Simulation summary

dimagnesium silicide (Mg2Si), (110) slab, ≈11-Å-thick layer by DFT-PBE -> cell parameter a 4.497 Å, unit-cell edge length b 6.360 Å, ⟨dNN⟩ 2.718 Å, z_max − z_min of the atomic positions 9.107 Å
KTlCr2F6 (Fm-3m) by revPBE -> largest on-site spin moment 3.527 μB
BN (P-6m2), sheet, 1 layer by MS2 -> VBM depth below vacuum 5.9 eV
Hf5NbCN5 (P3m1), Ti substituting for Hf (site 4 of 5), 1 in 15 by r2SCAN+D3(BJ)-ATM (remark: doubtful: it includes the strain energy of another functional's geometry) -> energy of substitution 0.2 eV